{"compound": "gas-phase reaction InMe2(SiH3) → InMe(SiH3) + Me", "method": "r2SCAN-D4//PBE0-D3(BJ)", "remark": "not checked against measurements", "DH_298 (bond dissociation enthalpy) [kJ/mol]": 235.6}
{"compound": "the gas-phase reaction ReCp(CO)2(py) → ReCp(CO)(py) + CO", "system": "py: pyridine", "method": "CCSD(T)//PBE0-D3(BJ)", "remark": "not checked against measurements; a ground state's spin is unsure", "DH_298 (bond dissociation enthalpy) [kJ/mol]": 262.2}
{"compound": "gas-phase reaction TiHCl3 → TiHCl2 + Cl", "method": "ωB97M-V//PBE0-D3(BJ)", "DH_298 (bond dissociation enthalpy) [kJ/mol]": 389.7, "Gibbs free energy of reaction at 298 K and 1 bar [kJ/mol]": 346, "Gibbs free energy of reaction at 500 K and 1 bar [kJ/mol]": 317, "Gibbs free energy of reaction at 700 K and 1 bar [kJ/mol]": 288}
{"compound": "gas-phase reaction AgCl(NMe3) → AgCl + NMe3", "method": "PBE0-D3(BJ)", "remark": "not checked against measurements", "DH_298 (bond dissociation enthalpy) [kJ/mol]": 126.9, "ΔS(298 K, 1 bar) for the reaction [J/(mol K)]": 152}
{"compound": "gas-phase reaction CuCp2 → CuCp + Cp", "method": "CCSD(T)//PBE0-D3(BJ)", "remark": "not checked against measurements; a large T1 diagnostic", "DH_298 (bond dissociation enthalpy) [kJ/mol]": 208.1}
{"compound": "the gas-phase reaction CuMe → Cu + Me", "method": "ωB97M(2)//PBE0-D3(BJ)", "DH_298 (bond dissociation enthalpy) [kJ/mol]": 248.8}
{"compound": "the gas-phase reaction AlMe(NMe2)2 → AlMe(NMe2) + NMe2", "method": "r2SCAN-D4//PBE0-D3(BJ)", "remark": "not checked against measurements", "DH_298 (bond dissociation enthalpy) [kJ/mol]": 349.9}
{"compound": "gas-phase reaction W(NH2)5 → W(NH2)4 + NH2", "method": "PBE0-D3(BJ)", "remark": "not checked against measurements; a ground state's spin is unsure", "DH_298 (bond dissociation enthalpy) [kJ/mol]": 333.2, "ΔS(298 K, 1 bar) for the reaction [J/(mol K)]": 151}
{"compound": "gas-phase reaction TaF4(NEtMe) → TaF4 + NEtMe", "method": "ωB97M(2)//PBE0-D3(BJ)", "remark": "not checked against measurements", "DH_298 (bond dissociation enthalpy) [kJ/mol]": 367.3}
{"compound": "the gas-phase reaction HfCl3(NMe2) → HfCl2(NMe2) + Cl", "method": "r2SCAN-D4//PBE0-D3(BJ)", "remark": "not checked against measurements", "DH_298 (bond dissociation enthalpy) [kJ/mol]": 511.0}
{"compound": "gas-phase reaction Co(dmae)3 → Co(dmae)2 + dmae", "system": "dmae: 2-dimethylaminoethoxo", "method": "r2SCAN-D4//PBE0-D3(BJ)", "remark": "not checked against measurements; a ground state's spin is unsure", "DH_298 (bond dissociation enthalpy) [kJ/mol]": 154.7}
{"compound": "gas-phase reaction GaH3(NHMe2) → GaH3 + HNMe2", "method": "ωB97M-V//PBE0-D3(BJ)", "remark": "this method missed its lab check", "DH_298 (bond dissociation enthalpy) [kJ/mol]": 102.3, "Gibbs free energy of reaction at 298 K and 1 bar [kJ/mol]": 60, "Gibbs free energy of reaction at 500 K and 1 bar [kJ/mol]": 30, "Gibbs free energy of reaction at 700 K and 1 bar [kJ/mol]": 2}
{"compound": "the gas-phase reaction Ga(nBu)Cl2 → GaCl2 + nBu", "method": "r2SCAN-D4//PBE0-D3(BJ)", "remark": "not checked against measurements", "DH_298 (bond dissociation enthalpy) [kJ/mol]": 278.7}
{"compound": "gas-phase reaction MnCl3 → MnCl2 + Cl", "method": "ωB97M-V//PBE0-D3(BJ)", "DH_298 (bond dissociation enthalpy) [kJ/mol]": 159.8, "Gibbs free energy of reaction at 298 K and 1 bar [kJ/mol]": 128, "Gibbs free energy of reaction at 500 K and 1 bar [kJ/mol]": 106, "Gibbs free energy of reaction at 700 K and 1 bar [kJ/mol]": 84}
{"compound": "gas-phase reaction GaCl2(acac) → GaCl(acac) + Cl", "system": "acac: acetylacetonato", "method": "CCSD(T)//PBE0-D3(BJ)", "remark": "not checked against measurements", "DH_298 (bond dissociation enthalpy) [kJ/mol]": 440.2}
{"compound": "gas-phase reaction ScPhCl2 → ScCl2 + Ph", "method": "ωB97M(2)//PBE0-D3(BJ)", "remark": "not checked against measurements", "DH_298 (bond dissociation enthalpy) [kJ/mol]": 337.8}
{"compound": "gas-phase reaction Hf(iPr)4 → Hf(iPr)3 + iPr", "method": "r2SCAN-D4//PBE0-D3(BJ)", "remark": "not checked against measurements", "DH_298 (bond dissociation enthalpy) [kJ/mol]": 275.7}
{"compound": "gas-phase reaction GeHBr3 → GeHBr2 + Br", "method": "PBE0-D3(BJ)", "DH_298 (bond dissociation enthalpy) [kJ/mol]": 313.7, "ΔS(298 K, 1 bar) for the reaction [J/(mol K)]": 147}
{"compound": "gas-phase reaction Hf(nPr)Cl3 → HfCl3 + nPr", "method": "PBE0-D3(BJ)", "remark": "not checked against measurements", "DH_298 (bond dissociation enthalpy) [kJ/mol]": 297.1, "ΔS(298 K, 1 bar) for the reaction [J/(mol K)]": 180}
{"compound": "gas-phase reaction InH2(OMe) → InH2 + OMe", "method": "ωB97M(2)//PBE0-D3(BJ)", "remark": "not checked against measurements", "DH_298 (bond dissociation enthalpy) [kJ/mol]": 331.6}
{"compound": "the gas-phase reaction SiF4 → SiF3 + F", "method": "ωB97M-V//PBE0-D3(BJ)", "DH_298 (bond dissociation enthalpy) [kJ/mol]": 681.2, "Gibbs free energy of reaction at 298 K and 1 bar [kJ/mol]": 634, "Gibbs free energy of reaction at 500 K and 1 bar [kJ/mol]": 602, "Gibbs free energy of reaction at 700 K and 1 bar [kJ/mol]": 570}
{"compound": "gas-phase reaction PtCl2(tmeda) → PtCl2 + tmeda", "system": "tmeda: tetramethylethylenediamine", "method": "r2SCAN-D4//PBE0-D3(BJ)", "remark": "not checked against measurements; spin-orbit coupling is treated only roughly", "DH_298 (bond dissociation enthalpy) [kJ/mol]": 284.2}
{"compound": "the gas-phase reaction ZnMeF → ZnF + Me", "method": "PBE0-D3(BJ)", "remark": "the same calculation in ωB97M-V missed its lab check", "DH_298 (bond dissociation enthalpy) [kJ/mol]": 309.7, "ΔS(298 K, 1 bar) for the reaction [J/(mol K)]": 150}
{"compound": "gas-phase reaction ReCl4 → ReCl3 + Cl", "method": "r2SCAN-D4//PBE0-D3(BJ)", "remark": "a ground state's spin is unsure", "DH_298 (bond dissociation enthalpy) [kJ/mol]": 331.6}